Fe1 Mn1 O6 Y2 (space group No. 14) | derived from the RPA on the spins' coupling (on r2SCAN+U's orbitals) | RPA energy of the ferromagnetic state relative to the most stable antiparallel order: 69 meV per magnetic atom
Cd2 P2 Sr1 (space group No. 164) | r2SCAN | heat of formation: -0.75 eV atom⁻¹
Cu11 Mn13 O32 (space group No. 12) | r2SCAN | net magnetization: 0.68 μ_B/atom
La1 Ni1 Sb1 (space group No. 194) | r2SCAN+DMFT at 600 K with a fixed double counting, paramagnetic | DMFT bandgap Eg in the PM phase: 0.0 eV | DMFT mass renormalization: 1.12 | linear specific-heat coefficient γ (DMFT, per f.u.): 2.7 mJ/(mol K²) | maximum instantaneous local moment along a single axis (DMFT): 0.94 Bohr magnetons | largest PM-state long-lived site magnetic moment along one axis calculated with DMFT: 0.02 Bohr magnetons
Co1 Ge1 Mn2 (space group No. 119) | r2SCAN | modulus of rigidity (G): 75 GPa | Young's modulus: 187 GPa
C3 Nb2 Zr1 (space group No. 164), double counting: fixed, bands: r2scan, kelvin: 600 | r2SCAN+DMFT at 600 K with a fixed double counting | smaller of the magnetic-ion shares of the valence and conduction band edge states in DMFT, taken as 0 when no gap exists or a wide band sets it: 0.00 %
FeB-type TiB, (201) face | r2SCAN | specific surface energy: 3.28 J m-2
Al5 Mn1 (space group No. 167), (112̄0) face | r2SCAN | specific surface energy: 1.01 J m-2